Within rev-vdW-DF2//r²SCAN+rVV10, the reaction [C8H17O3P]H* + RuO4 → [C8H17O3P]ORuO2(OH)* at a full inhibitor layer of octylphosphonic acid (bound by OctPO3H2 + NH2* → PC8H18O3* + NH3; 4.3 per nm²), less one molecule per cell, on amorphous Si3N4 with surface densities of 4.3 NH2 and 4.3 NH per nm² (in-plane cell area 1.16 nm²) (remark: not checked against measurements; an unconfirmed saddle; its edge-sharing tetrahedra may be unusually reactive; one patch of a glass that a learned potential made; the reference layer relaxed to a lower form; the slab has a lower form) is found to have a ΔE‡ relative to the separated reactants of 0.77 eV and an activation barrier relative to the adsorbed state of 1.07 eV.
Within HSE06 on r²SCAN geometries, an O vacancy (charge +1; the missing O was bonded to 3 In and 1 Zn; nearest metals In at 1.4 Å, In at 2.5 Å, In at 2.6 Å, Zn at 2.6 Å and Zn at 3.6 Å) in amorphous mixed oxide of indium, gallium and zinc in the atomic proportions 2:1:1 (remark: not checked against measurements; a learned potential made the glass; it may ionize in a larger cell; this form is never the stable one in HSE06) is found to have an overall ESR hyperfine broadening from In, Ga and H nuclei (standard deviation σ) of 440.6 mT, a standard deviation of the full EPR spectrum due to In, Ga and H hyperfine splittings excluding the largest-contributing nucleus of 65.2 mT and a participation ratio (PR) of the spin density as a fraction of a roughly 170-atom cell of 0.052.
The reaction Hf(NMe2)4 → Hf(NMe2)3* + NMe2* (Hf(NMe2)4 = tetrakis(dimethylamido)hafnium) at a full inhibitor layer of 1,3-dimethylimidazol-2-ylidene (bound by IMe → C5H7N2* + ½ H2; 3.4 per nm²) on bare W(110) slab (supercell area 1.48 nm², p_gas = 10 Pa) was studied in transition-state theory on r²SCAN+rVV10 (remark: not checked against measurements; with estimated vibrations), where its log10 of the pre-exponential factor for the reaction from the adsorbed state in s⁻¹ at 250 °C equals 8.2 and its log10 of the rate constant from the adsorbed state in s⁻¹ at 250 °C equals -17.3.
A Ga atom (neighbours O at 1.81, 1.86 and 1.87 Å; nearest metal Ga at 2.88 Å; 1.53 Å from the defect) with the most spin in its sphere at an O vacancy (charge +1; the missing O was bonded to 2 Ga and 1 Zn; nearest metals Ga at 1.5 Å, Ga at 1.8 Å, Zn at 2.0 Å, In at 3.2 Å and Zn at 3.2 Å) in amorphous mixed oxide of indium, gallium and zinc in the atomic proportions 1:1:2 was studied in LAK on r²SCAN geometries (remark: not checked against measurements; a learned potential made the glass; the structure isn't a minimum in HSE06; the isotropic part lacks core polarization; this form is never the stable one in HSE06), where its Ga-69 isotropic HFCC equals 1202 MHz, its ⁶⁹Ga hyperfine tensor eigenvalue closest to zero equals 1129 MHz, its intermediate-magnitude ⁶⁹Ga A-tensor principal component equals 1129 MHz and its largest-magnitude principal value of the ⁶⁹Ga hyperfine tensor equals 1349 MHz.
An O atom (bonded to 1 In, 1 Ga and 1 Zn; 1.81 Å from the defect) at an O vacancy (charge +2; the missing O was bonded to 2 In, 1 Ga and 1 Zn; nearest metals Ga at 2.1 Å, In at 2.4 Å, Zn at 2.6 Å, In at 2.8 Å and Zn at 3.2 Å) in am-InGaZnO4 was studied in r²SCAN (remark: not checked against measurements; a learned potential made the glass; includes a lasting rearrangement of the glass; without the cell's charged background, about 0.2 eV higher per unit of positive charge; with the core hole its sign may differ), where its initial-state O 1s core-level shift (CLS) from the mean O binding energy in the defect-free film equals 0.11 eV and its initial-state O 1s core-level binding energy shift relative to the same atom in the defect-free structure equals 0.12 eV.
Within DD-r²SCAN, Ir in an interstitial position (Ir(i)) in ZB gallium arsenide (total spin moment of 1 μB in the 0 charge state and 0 μB in the -1 charge state) is found to have a generalised configuration coordinate offset ΔQ between the 0 and -1 charge states of 5.64 amu^½ Å and a max. atomic displacement, 0/-1 of 0.31 angstrom.
HNMe2 adsorbed on a free monolayer of WSe2 (intact molecule, surface coverage 0.66 nm^-2) was studied in r²SCAN+rVV10, where its minimum nonbonded N(ads)···Se(surf) distance equals 3.27 angstrom.
polar orthorhombic (Pca21) Hf0.75Zr0.25O2 (zero stress, one Hf24Zr8O64 SQS supercell, coherent switching path through the t-phase) was studied in HSE06 on r²SCAN+rVV10 geometries (remark: not checked against measurements), where its activation barrier for ferroelectric switching equals 69.7 meV per formula unit.
Within r²SCAN-D4//ωB97X-D3(BJ), the gas-phase dissociative ionization e⁻ + Ta(O)H(OiPr)2 → TaH(OiPr)2⁺ + O + 2 e⁻ (remark: not checked against measurements) is found to have a thermodynamic energy threshold E_thr at 0 K of 14.37 eV.
Within LAK on r²SCAN geometries, a hydroxyl's O at interstitial H (charge +1) in amorphous mixed oxide of indium, gallium and zinc in the atomic proportions 4:2:3 (remark: such values missed their lab check; a learned potential made the glass; some sites aren't minima in HSE06; some sites include a lasting rearrangement of the glass) is found to have a mean magnitude of the ¹⁷O quadrupolar coupling constant C_Q over 23 sites of 5.44 MHz, a smallest magnitude of C_Q = e²qQ/h for ¹⁷O among 23 sites of 3.60 MHz, a maximum absolute nuclear quadrupole coupling constant C_Q of oxygen-17 among 23 sites of 7.01 MHz, a 1σ variation over 23 sites in the unsigned ¹⁷O NMR quadrupolar coupling C_Q of 1.06 MHz, a mean absolute nuclear quadrupole coupling constant C_Q of oxygen-17 across the 6 sites bonded to 2 indium and 1 zinc neighbours of 5.01 MHz and a size of the quadrupole coupling C_Q of ¹⁷O (mean over the 3 sites where it's bonded to 3 In) of 6.15 MHz.
La7Ir3 [P63mc] (r2SCAN structure) was studied in HSE06, where its average Fermi velocity equals 2.50 ×10⁵ m/s.
a single C-for-Si substitution 0.4 Å under the terminating Sc plane of ScSi(010) (axes c < a < b) was studied in rev-vdW-DF2 (remark: this method missed its lab check on pure metals; reference state: run without spin, though it may be magnetic), where its energy of segregation from the corresponding site 5.4 Å deep to this site (negative if favorable) equals -0.07 eV.
The reaction BH3(g) → BH2* + H* (dissociative adsorption) at the two atoms of one dimer (bare Si and bare Si) on clean silicon (001) 2×1 surface with one arsenic atom just beneath the site (in-plane supercell area 2.36 nm²) was studied in RPBE//r²SCAN+rVV10 (remark: r2SCAN+rVV10 missed its lab check on barriers), where its Ea from the adsorbed state equals 0.11 eV, its ΔETS with reactants at infinite separation as reference equals -1.34 eV and its reverse barrier height Eb,rev equals 0.08 eV.
Within HISS, V_O with added H near the a-HfO2/a-InGaZnO4 interface (z = 1.1 Å into amorphous HfO2, with z = 0 at interface 1) (remark: one site in one model; a nearby site is lower; a lower state of another sort isn't counted; a lower structure may be missing; the passivant doesn't stay bonded at the defect; its depth differs with its charge; not checked against measurements) is found to have a binding energy with respect to atomic H (positive = exothermic binding), q = +2 → +2 of 2.63 eV.
CH3CH(CH3)O adsorbed on the Si-terminated C54 TiSi2(111) surface was studied in rev-vdW-DF2, where its shortest O–Si bond length between adsorbate and surface equals 1.71 angstrom, its shortest O–Ti bond length between adsorbate and surface equals 2.23 angstrom, its max. C-C bond length (adsorbate) equals 1.52 angstrom and its C-O bond length of the adsorbed species equals 1.48 angstrom.
Within GGA-PBEsol, the band of the C-C stretch of CH bonded to two C (mixed with the skeletal bend at CH bonded to two C; bend of CH bonded to two C; the 4th highest in wavenumber of 4 such; one mode per cell) at the reacting site after the step O-H* + SiPh(OMe)3 → O-SiPh(OMe)2* + MeOH on amorphous SiO2 with 4.1 OH per nm² (1.5 nm² cell) (remark: not checked against measurements; one small patch, and a learned potential made the glass; the product may have lower forms) is found to have an IR intensity per cell with the field normal to the surface of 1.5 km/mol.
Within harmonic transition-state theory on optB88-vdW//rev-vdW-DF2, the elementary step H* + Ti(CH3CH(CH2)CH3)Br3* → CH3CH(CH3)CH3* + TiBr3* on Al3Ti(110) (Al termination) (remark: the same calculation in rev-vdW-DF2 missed its lab check on barriers) is found to have a 200 °C forward rate constant per site at unit coverages, log10(k/s⁻¹) of 5.1, a 300 °C forward rate constant per site at unit coverages, log10(k/s⁻¹) of 6.6 and a 400 °C forward rate constant per site at unit coverages, log10(k/s⁻¹) of 7.7.
Within harmonic transition-state theory on RPBE//rev-vdW-DF2, the reaction Al(CH3)2F* → Al(CH3)F* + CH3* on Mo(111) (remark: the saddle has no imaginary mode on a rigid slab) is found to have a decadic logarithm of the forward rate coefficient in s⁻¹ at 200 °C of 6.6, a decadic logarithm of the forward rate coefficient in s⁻¹ at 300 °C of 7.6, a decadic logarithm of the forward rate coefficient in s⁻¹ at 400 °C of 8.3, a log10 of the reverse rate coefficient in s⁻¹ per surface site at 300 °C, for unit coverages of the reacting species of 8.9 and a log₁₀ of the surface reaction probability per collision from the gas phase at 300 °C of 0.0.
Within GGA-PBEsol, B1-phase GaN with Sc occupying 33.3% of cation sites (fully relaxed Ga32Sc16N48 supercell, one special quasi-random structure) (remark: the same calculation in r2SCAN+rVV10 missed its lab check) is found to have a relative energy with respect to the wurtzite phase of 330.5 meV per formula unit.
Within rev-vdW-DF2, C2H2 on CsCl-type RuSi(110) terminated by both Ru and Si is found to have a ΔZPE_ads of 0.11 eV, a net Bader charge of the adsorbate of -1.45 e, a Δφ on adsorption at 0.97 nm² per adsorbate of -0.37 eV and a highest harmonic wavenumber of the adsorbate of 3042 cm-1.
Within B3LYP-D4/C-PCM, the aqueous cleavage of the Si-O bond of Si(OH)3-OH by NH2OH (by its O) (3 added explicit waters, c(etchant) = 1 mol/L, along the associative path) (remark: this method missed its lab check) is found to have an increase in Gibbs energy at 25 °C across the pair of points setting the barrier in ωB97M-V of 79.8 kJ mol⁻¹.
An In atom (bonded to 6 O; 2.85 Å from the defect) at interstitial H (charge -1; as a hydroxyl; nearest metals Ga at 2.3 Å, In at 2.5 Å, In at 2.7 Å, In at 2.7 Å and In at 2.9 Å) in amorphous In-Ga oxide (In:Ga = 1:1) was studied in HSE06 on r²SCAN geometries (remark: such values missed their lab check, which had only other elements; a learned potential made the glass; metals trap two of the electrons, and in HSE06 such forms are almost never as stable as charge +1; the sign means little, as η is near 1), where its ¹¹⁵In C_Q equals -180 MHz.
A surface Al atom (bonded to 5 O, and to Cl of the adsorbate; 2.0 Å below the adsorbate-free surface's top heavy atom) beside the adsorbed product of the step O-H* + HfCl4 → O-HfCl3* + HCl on a-Al2O3 with OH coverage of 7.2 nm⁻² (areal coverage of 0.90 per square nanometer) was studied in HSE06 ΔSCF on r²SCAN+rVV10 geometries (remark: its lab check passed, but had no case like this; one small patch, and a learned potential made the glass; the surface is metastable, as it has a lower form; the product may have lower forms), where its EB(Al 2p3/2) − EB(substrate Al 2p3/2) equals 0.49 eV.
aqueous [Ru(C2H3N3)2(H2O)4]³⁺ (octahedral, doublet, ligand bound by 2 ring N, protonated at ring N ×2; ligand, in any protonation state: 1,2,4-triazole) was studied in ωB97M-V/SMD//B3LYP-D4 with no outer waters, where its Ru–ligand Wiberg bond order (ring N donor) equals 0.53, its min. Ru–O(aqua) Wiberg bond order (WBO) equals 0.33 and its largest Ru–O(water) Wiberg bond index equals 0.34.
The reaction Hf(NMe2)4 → Hf(NMe2)3* + NMe2* (Hf(NMe2)4 = tetrakis(dimethylamido)hafnium) at a full inhibitor layer of acetic acid (bound by AcOH → C2H3O2* + ½ H2; 7.6 per nm²) on bare Ru(0001) (1.57 nm² cell, gas at 10 Pa) was studied in transition-state theory on r²SCAN+rVV10 (remark: not checked against measurements; from a constrained structure, not a true saddle; the inhibitors move aside, over an unknown barrier; with estimated vibrations), where its log10 of the pre-exponential factor for the reaction from the adsorbed state in s⁻¹ at 250 °C equals 8.6 and its log10 of the rate constant from the adsorbed state in s⁻¹ at 250 °C equals -37.9.
Zn substituting for Zr (Zn(Zr)) in monoclinic zirconia [P2_1/c] (charge state -2) was studied in r²SCAN, where its O Bader charge (mean of 2 atoms, 2.0 Å from defect centre) equals -1.28 e, its O Bader charge (mean of 2 atoms, 2.2 Å from defect centre) equals -1.31 e, its Bader charge on a single O atom at 2.3 Å from the defect centre equals -1.34 e, its Bader charge on a single O atom at 2.4 Å from the defect centre equals -1.32 e, its Bader charge on a single O atom at 2.6 Å from the defect centre equals -1.33 e and its Bader charge on a single Zr atom at 3.2 Å from the defect centre equals 2.66 e.
Within detailed balance with unit sticking on RPBE//rev-vdW-DF2, CpH* on NiSi(111) (Ni/Si termination) (remark: the same calculation in rev-vdW-DF2 missed its lab check on binding energies) is found to have a common logarithm of the desorption rate coefficient k_des in s⁻¹ at 200 °C of 11.3, a common logarithm of the desorption rate coefficient k_des in s⁻¹ at 300 °C of 12.7 and a common logarithm of the desorption rate coefficient k_des in s⁻¹ at 400 °C of 13.6.
Within PBE0-D3(BJ)//ωB97X-D3(BJ), the gas-phase dissociative ionization e⁻ + GaMe2(tBu) → GaMe(tBu) + CH3⁺ + 2 e⁻ (remark: not checked against measurements) is found to have a thermodynamic energy threshold E_thr at 0 K of 13.06 eV.
Shear displacement of 1/6[11-2] across the (111) slip plane in silicon [Fd-3m] (glide-set plane, stretched 3% along the slip-plane normal, with the work term of that constant normal stress included in the energy) was studied in r²SCAN, where its magnitude of the slip displacement vector equals 2.223 angstrom.
Within r²SCAN, an O vacancy in a stack of orthorhombic Hf0.5Zr0.5O2 between W(001) electrodes with 6.0 more O per nm² (2.1 angstrom from the electrode's outer atomic plane at interface no. 1, bonding partners 1 W and 2 Zr, 7.5×10¹³ per square centimetre) (remark: one site in one model; only its sign was checked against measurements) is found to have a change in electron barrier height, ΔΦB,n (positive = higher EWF) of -0.17 eV.
Within HSE06 on r²SCAN+rVV10 geometries, w-GaN:La with La at 16.7% of cation sites ((0001) film with εxx = εyy = +2% in the film plane, one Ga40La8N48 SQS supercell, all dipoles reversed together via the layered hexagonal structure) (remark: not checked against measurements) is found to have an activation barrier for ferroelectric switching of 393.7 meV per formula unit.
Within a collision-limit estimate on ωB97M(2)//PBE0-D3(BJ), the gas-phase reaction CHBr3 → CBr3 + H (remark: not checked against measurements) is found to have a log₁₀ of the upper-bound high-pressure-limit rate coefficient in s⁻¹ at 200 °C of -26.4, a log₁₀ of the upper-bound high-pressure-limit rate coefficient in s⁻¹ at 300 °C of -18.8 and a log₁₀ of the upper-bound high-pressure-limit rate coefficient in s⁻¹ at 400 °C of -13.5.